crystal  symmetry  case  method  calculated electronic band gap [eV]
thenardite (Na2SO4)  Fddd  +4.5% biaxial strain in the (001) plane  hybrid DFT (HSE06)  6.66
Au4C2N3F3  P-62m, hexagonal  -  r2SCAN+D4  0.00
LuNaSSe  I4_1md, tetragonal  -  DFT (PBE)  1.97
ordered Ba0.5Ca0.5HfO3  I-42m, tetragonal  at a pressure of 4.5 GPa  HSE06@PBE  6.01